Computed values

## orthorhombic Tl2Pd3Se4 [Fmmm]
PBEsol results
calculated E_gap: 0.00 eV

## monoclinic Bi2In2Sb2Te9 [Cm]
r2SCAN results
calculated E_gap: 0.22 eV

## (1 0 0)-oriented monoclinic Sc5AsTe5 surface [C2/m], d_slab = 18.1 Å
r2SCAN+SOC results
calculated E_gap: 0.00 eV

## (0 1 0)-oriented monoclinic Zr2CoSi2 surface [C2/m], d_slab = 7.7 Å
HSE06 results
calculated E_gap: 0.00 eV